Computed values

Within HSE06 hybrid DFT, a cobalt-for-silicon substitution in zinc blende silicon carbide (N↑ − N↓ equivalent to 0 μB at q = +1 and 1 μB at q = 0) is found to have an offset ΔQ of the potential energy curve minima for charge states +1 and 0 of 0.84 amu^½ Å and a maximum atomic displacement between charge states +1 and 0 of 0.11 Å.
tungsten interstitial in amorphous HfAl2O5 (charge state q = +3, electron chemical potential at midgap, average over the cells' most stable sites) was studied in PBEsol on r2SCAN geometries (remark: not checked against measurements; a learned potential made the glass), where its incorporation energy with respect to bulk W equals 2.57 eV and its dissolution energy with respect to a free W atom equals -6.58 eV.